Computed values

Formula & Case & Method & Remark & A$_{iso}$(²⁹Si) [MHz] & b(²⁹Si) (A∥ = a + 2b) [MHz] \\
\hline
Si (elemental silicon) & substitutional Mg, charge +1, spin 3/2, about Td symmetry, nucleus: Si with 4 Si at 2.33 to 2.36 Å, 3.9 Å from the atom with the most spin, mean of 12 alike & r²SCAN on HSE06 geometries & a mean over unlike nuclei or directions; the isotropic part lacks core polarization & -0.19 & -1.11 \\